First-principles data

| Crystal | System | Theory | Remark | Result |
|---|---|---|---|---|
| a parallel bilayer of MgCl2 in AbC CaB stacking | sites lettered from the bottom, anions in capitals | LDA | not checked against measurements | energy relative to AbC AbC stacking 35.42 meV per unit cell; interlayer spacing between the facing atomic planes 3.549 Å |
| a parallel bilayer of CdCl2 on HfSe2 in AbC BcA stacking | sites lettered from the bottom, anions in capitals, strained to a common lattice | r²SCAN+rVV10 | not checked against measurements | energy relative to AbC AbC stacking 6.51 meV per unit cell; interlayer spacing between the facing atomic planes 3.155 Å; electrostatic potential step (vacuum above minus below) 23.7 mV; interlayer shear mode of rigid layers 12.8 cm-1; interlayer breathing mode of rigid layers 29.1 cm-1; electron transfer from the lower layer to the upper -0.66 ×10¹² cm⁻² |
| PtSSe (Se-Pt-S from the bottom) on SnS₂ at an upper-layer sliding of 5/6 of the long cell diagonal from AbC CaB stacking | strain-matched to a common lattice, stacking letters run upward with anion sites capitalized, AbC AbC falls at 1/3 | r²SCAN+rVV10 | not checked against measurements | energy relative to AbC AbC stacking 45.45 meV per unit cell; interlayer spacing between the facing atomic planes 3.516 Å; electrostatic potential step (vacuum above minus below) -769.6 mV |
| bilayer of BiTeBr (Te-Bi-Br from the bottom) in AbC BcA stacking | stacking written from the bottom layer up, anion sites capitalized | LDA | not checked against measurements | energy relative to AbC AbC stacking 14.33 meV per unit cell; interlayer spacing between the facing atomic planes 2.968 Å; electrostatic potential step (vacuum above minus below) -1339.0 mV; interlayer shear mode of rigid layers 11.8 cm-1; interlayer breathing mode of rigid layers 24.3 cm-1 |
| a bilayer of HfSSe (Se-Hf-S from the bottom) on HfSe2 in AbC CaB stacking | sites lettered from the bottom, anions in capitals, strained to a common lattice | LDA | not checked against measurements; rough, as the gap is nearly or fully closed | energy relative to AbC AbC stacking 88.04 meV per unit cell; interlayer spacing between the facing atomic planes 3.520 Å; electrostatic potential step (vacuum above minus below) 75.8 mV |
| parallel bilayer of MgBr2 on SnSe2 with its upper layer shifted 5/12 of the cell's long diagonal from AbC CaB stacking | strain-matched to a common lattice, stacking letters run upward with anion sites capitalized, AbC AbC falls at 1/3 | r²SCAN+rVV10 | not checked against measurements | energy relative to AbC AbC stacking 7.19 meV per unit cell; interlayer spacing between the facing atomic planes 3.343 Å; electrostatic potential step (vacuum above minus below) 111.6 mV |
| ZrSSe on ZrS₂ with the S plane at the interface (S-Zr-Se upward), AbC BcA stacking | stacking order: bottom → top, anions: uppercase, in-plane lattices: strained to match | optB86b-vdW | not checked against measurements; sensitive to the choice of valence shells | energy relative to AbC AbC stacking 27.73 meV per unit cell; interlayer spacing between the facing atomic planes 3.070 Å |
| parallel bilayer PbBr₂ (CdI₂ prototype) in the laterally shifted AbC BcA stacking | stacking written from the bottom layer up, anion sites capitalized | r²SCAN+rVV10 | not checked against measurements | energy relative to AbC AbC stacking -4.05 meV per unit cell |